First-principles data

Ru30Al45N25 in amorphous form, melt-quenched by DFT (PBEsol) (remark: its elements have begun to separate, so it may depend on the cell's size; not fully relaxed; a learned potential made the glass) → typical nearest-neighbor distance rNN among N atoms 2.77 angstrom, typical nearest-neighbor distance dNN from N sites to Ru atoms 3.30 angstrom, typical nearest-neighbor distance dNN from N sites to Al atoms 1.86 angstrom, typical nearest-neighbor distance rNN among Ru atoms 2.52 angstrom, typical nearest-neighbor distance dNN from Ru sites to Al atoms 2.50 angstrom, typical nearest-neighbor distance rNN among Al atoms 2.67 angstrom